PET-OMAD-S (machine-learned potential) predicts that the (100) tetragonal Ca$_2$PdH$_4$ surface (No. 139) (slab thickness = 3.5 Å) has a surface formation energy of 0.71 J/m2.
DFT-HSE06 predicts that the (110) cubic RuRhZnSn surface (No. 216) (slab thickness = 4.4 Å) (remark: doubtful: it includes the strain energy of another functional's geometry) has a surface formation energy of 1.85 J/m2.
SevenNet-l3i5 (machine-learned potential) predicts that the (010) orthorhombic IrPTe surface (No. 31) (slab thickness = 4.9 Å) has a surface formation energy of 1.05 J/m2.
r²SCAN+D3(BJ) gives the (110) orthorhombic RbPS$_3$ surface (No. 71) (slab thickness = 16.1 Å) a surface formation energy of 0.18 J/m2.
r²SCAN+D3(BJ)-ATM+SOC gives the (110) orthorhombic Mg$_2$ZnS$_2$Se surface (No. 36) (slab thickness = 18.0 Å) (remark: doubtful: it includes the strain energy of another functional's geometry) a surface formation energy of 0.60 J/m2.
DFT-HSE06 predicts that the (110) CsCl-type LuCd surface (No. 221) (slab thickness = 12.8 Å) (remark: doubtful: it includes the strain energy of another functional's geometry) has a surface formation energy of 1.12 J/m2.
DFT-r2SCAN predicts that the (100) tetragonal SrNbNO$_2$ surface (No. 108) (slab thickness = 11.1 Å) has a surface formation energy of 1.26 J/m2.
rSCAN predicts that the (100) monoclinic Pb$_3$Sn$_2$Se$_2$Te$_3$ surface (No. 12) (slab thickness = 12.8 Å) (remark: doubtful: it includes the strain energy of another functional's geometry) has a surface formation energy of 0.35 J/m2.
DFT (LDA) predicts that the (010) monoclinic Ca$_2$CuGe$_2$ surface (No. 12) (slab thickness = 4.3 Å) (remark: doubtful: it includes the strain energy of another functional's geometry) has a surface formation energy of 1.15 J/m2.
DFT-HSE06 predicts that the (100) surface of YPt2Si (Pnma) (7.3 Å film) (remark: doubtful: it includes the strain energy of another functional's geometry) has a surface formation energy of 1.92 J/m2.
PET-MAD-S 1.6 (machine-learned potential) predicts that the (101) beta-silver tetraiodocadmate surface (No. 121) (slab thickness = 17.0 Å) has a surface formation energy of 0.11 J/m2.
DFT-r2SCAN predicts that the (001) tetragonal WMo$_2$O$_6$ surface (No. 136) (slab thickness = 12.1 Å) has a surface formation energy of 1.39 J/m2.